Computed values

## ThFe₂GeC [Cmcm, #63]
DFT (r2SCAN) results
bulk modulus: 140 GPa

## Tl₂UO₆ [P321, #150]
r2SCAN+rVV10 results
V/N: 14 Å³/atom

## CsNi₄As₇ [R-3, #148]
DFT (r2SCAN) results
calculated band-gap energy: 1.2 eV

## CoTiN [P4/nmm]
DFT (r2SCAN) results
V/N: 10 Å³/atom